First-principles data

With PET-OMat-S (machine-learned potential), we obtain for gallium(III) telluride [Fddd] a V/N of 29.9 Å³ per atom.

With PET-OMat-S+D3(BJ) (machine-learned potential), we obtain for GaBiCl6 [R-3] an isotropic shear modulus μ (Hill approximation) of 18.12 GPa, a Young's modulus (Voigt–Reuss–Hill average) of 45.41 GPa, an elastic tensor component C11 of 52.22 GPa, an elastic tensor component C12 of 12.90 GPa, an elastic tensor component C13 of 22.65 GPa and an elastic tensor component C33 of 57.04 GPa.

Calculations on Ba2OTe [P4/nmm] (-1% biaxial strain in the (001) plane) with GGA-PBEsol yield a direction-averaged hole mass m_h (harmonic mean) of 0.495 m_e, a median optical transition energy of 5.183 eV, an energy relative to the unstrained structure of 2.184 meV/atom and an average in-plane normal stress (+ tensile, − compressive) of -1.088 GPa.

With PET-OMAD-S (machine-learned potential), we obtain for BeRb4AsP [R3m] an isotropic shear modulus μ (Hill approximation) of 6.75 GPa, a Young's modulus (Voigt–Reuss–Hill average) of 17.70 GPa, an elastic tensor component C11 of 26.76 GPa, an elastic tensor component C12 of 11.51 GPa, an elastic tensor component C13 of 6.98 GPa and an elastic tensor component C33 of 36.41 GPa.

Calculations on Ba2KO6Br [R-3] with HSE yield a V/N of 15.1 Å³ per atom.

Calculations on a nanosheet of MoWO6 (-0.8% biaxial strain in its plane) with TASK yield a direction-averaged hole mass m_h (harmonic mean) of 1.140 m_e.

With r2SCAN+D3(BJ), we obtain for C3Se8 [P-1] (at 1 GPa) a V/N of 22.4 Å³ per atom.

Calculations on IrCuAl2 [Cmme] with HSE yield a V/N of 13.3 Å³ per atom.